r2SCAN+D3(BJ) gives Zr2TiS2Se4 (P3m1) (-1% biaxial strain in the (0001) plane) an energy relative to the unstrained structure of 2.291 meV per atom and a direction-averaged in-plane stress σip (positive for tension) of -1.487 GPa. rVV10 predicts that C₈H₁₀N₂O₆ (P1, triclinic) (uniaxially strained by +1.2% along [100]) has an energy relative to the unstrained structure of -0.023 meV per atom and a σ (uniaxial, tension positive) of 0.191 GPa.